DFT results

| Formula | Symmetry | System | Theory | Result |
|---|---|---|---|---|
| Mo₄WNb₃ | P4/mmm | - | r2SCAN+SOC | density of states within about 0.4 eV of the Fermi level 0.556 states/eV per atom |
| NiMg₄O₅(100) | C2/m | 8.6 Å thick layer | r2SCAN meta-GGA | magnetic moment 0.23 μB per atom |